DFT results

compound, symmetry, functional, atomic volume [Å³ per atom]
monoclinic samarium orthoantimonate, P2_1/c, r2SCAN meta-GGA, 13.0
tetragonal CaLaAlO4, I4mm, DFT-LDA, 11.6
C15 LuFe2, Fd-3m, r2SCAN meta-GGA, 15.6
hexagonal Sc2SiTe, P6_3/mmc, r2SCAN meta-GGA, 23.2
monoclinic TiW23Rh48, Pm, r2SCAN meta-GGA, 14.3
cubic Li2BaSrH6, Fm-3m, HSE06 hybrid DFT, 11.8
monoclinic KAgBi2O4, C2, r2SCAN+rVV10, 16.8
orthorhombic Ti3NbIn2, Cmmm, r2SCAN meta-GGA, 18.4
orthorhombic ErWB4, Pbam, r2SCAN meta-GGA, 10.4
triclinic Li4Mn2(PO4)3, P-1, r2SCAN+U, 11.3
BaBi3Fe3TiO12, P1, r2SCAN meta-GGA, 13.6
monoclinic CuCdGaSe3, Cm, HSE06 hybrid DFT, 24.3